DFT results

formula, symmetry, method, result
Ag₃CuS₂, "I4₁/a, no. 88", r2SCAN shifted to the HSE06 gap, n(E ⊥ c) at 589 nm 3.40; RI at 589 nm (along c) 3.19
alpha-yttrium dicarbide, -, r2SCAN meta-GGA, absorptive part of the interband relative permittivity at 0.5 eV 4.9; absorptive part of the interband relative permittivity at 0.75 eV 1.2; absorptive part of the interband relative permittivity at 1 eV 0.56; absorptive part of the interband relative permittivity at 1.25 eV 0.33; absorptive part of the interband relative permittivity at 1.5 eV 0.22; absorptive part of the interband relative permittivity at 2 eV 0.14
CuSbOSe, Aem2, r2SCAN meta-GGA, splitting of the top two valence bands 0.62 eV
La₇Rh₅, "C2/m, no. 12", r2SCAN meta-GGA, intraband plasma frequency 2.78 eV; root-mean-square Fermi velocity 3.70 ×10⁵ m/s; ρλ 25.2 ×10⁻¹⁶ Ω m²; plasma frequency along the direction where it is lowest 2.63 eV; maximum plasma frequency 3.05 eV; resistivity × MFP along the best axis 20.5 ×10⁻¹⁶ Ω m²
In₃Ga₄, "I4/mmm, no. 139", r2SCAN meta-GGA, ratio of absorption cross-section to particle volume for a small sphere suspended in water at wavelengths of 400 to 700 nm 2.5 μm²/μm³; ratio of absorption cross-section to particle volume for a small sphere suspended in water at wavelengths of 700 to 1350 nm 0.75 μm²/μm³
Na₃NdTb₂Se₆, "C2/m, no. 12", r2SCAN+rVV10, electron effective mass 0.49 m_e
KPu2Cl6, P-31m, r2SCAN+rVV10, magnitude of ms(Pu) with SOC 4.94 μ_B; net spin moment with SOC 10.72 μB per formula unit
Ag5Br4F, R3m, r2SCAN+rVV10, energy above hull (E_hull) 115 meV atom⁻¹; cohesive energy per atom 2.73 eV per atom; density ρ 5.50 g/cc
Nb₄SiBi₂, "I4/mcm, no. 140", r2SCAN meta-GGA, CIELAB lightness 77; CIE a* 0.00; yellowness (b*) 3; C* 3
Co₂Ni₃Pt, "R3̄m, no. 166", r2SCAN meta-GGA, mean atomic volume 12 Å³/atom
Ta₃Nb₄, "I4/mmm, no. 139", r2SCAN meta-GGA, mean Bader basin volume V_Bader of Ta 18.9 Å³; mean Bader basin volume V_Bader of Nb 17.4 Å³
V₄Rh₅In, "P4/mmm, no. 123", r2SCAN meta-GGA, mean interband ε″ (800–2500 nm) 50